DFT-HSE06 gives AuNbZr2 (P4/mmm, No. 123) a density of states within about 0.2 eV of the Fermi energy of 0.841 states/eV per atom and a Fermi velocity averaged over the Fermi surface of 4.408 10⁵ m/s.
DFT (LDA) gives CaZrIr2Al (I-4m2) a density of states within about 0.2 eV of the Fermi energy of 0.511 states/eV per atom.
WC gives Ir2Zr2La (I4/mmm, No. 139) (at the lattice parameters of LaTa2Ir2) a density of states within about 0.2 eV of the Fermi energy of 0.661 states/eV per atom.
AM05 predicts that Ta2W3 (R-3m) has a density of states within about 0.2 eV of the Fermi energy of 0.529 states/eV per atom.
DFT (LDA) predicts that AlZnCa2 (Cmcm, No. 63) has a density of states within about 0.2 eV of the Fermi energy of 0.668 states/eV per atom.
DFT-r2SCAN predicts that CoSc2 (I4/mcm, No. 140) (at the lattice parameters of Nb2Co) has a density of states within about 0.2 eV of the Fermi energy of 1.029 states/eV per atom.
DFT-PBEsol predicts that Rh5Ta3 (Cmmm, No. 65) (+0.8% (001) biaxial strain) has a density of states within about 0.2 eV of the Fermi energy of 0.821 states/eV per atom, an energy difference ΔE with respect to the unstrained lattice of 1.722 meV/atom and a direction-averaged in-plane stress σ_ip (positive for tension) of 2.257 GPa.
DFT-PBEsol gives Cu3Ni2Zn (P6/mmm, No. 191) a density of states within about 0.2 eV of the Fermi energy of 0.492 states/eV per atom, a polycrystalline shear modulus in the Voigt-Reuss-Hill approximation of 65.17 GPa, a modulus of elasticity (Hill average) of 171.2 GPa, a C11 of 244.2 GPa, a C12 of 122.1 GPa and a C13 of 84.99 GPa.